Formula  Space group  System  Method  Hill shear modulus [GPa]  Hill-averaged Young's modulus [GPa]  Energy difference ΔE with respect to the unstrained lattice [meV atom⁻¹]  Shear stress [GPa]  Polycrystalline Poisson's ratio ν (Hill average)  Isotropic aggregate V<sub>P</sub> [km s⁻¹]
GaBP<sub>2</sub>  R3m  [0001]–[1-100] shear strain: +5.4%  DFT (PBEsol)  76.23  185.8  10.02  3.676  0.218  7.470